Simulation summary

Q: What does r2SCAN+rVV10 give for a surface O atom (bonded to 2 Hf, and to Si of the adsorbate; 0.1 Å below the adsorbate-free surface's top heavy atom) beside reacted Si(OEt)4 (split into C6H15O3Si (on Hf and O) and C2H5O (on Hf)) on fluorinated m-HfO₂(001) with 7.6 bridging F/nm² (adsorption density 0.95 nm⁻²) (remark: one of several forms of this termination; the surface is metastable, as it has a lower form; other products may be lower)?
A: The shortest O-Hf bond distance is 2.15 angstrom, the distance from O to its farthest bonded Hf neighbor is 2.16 angstrom and the O(surface)-Si(adsorbate) bond distance is 1.64 angstrom.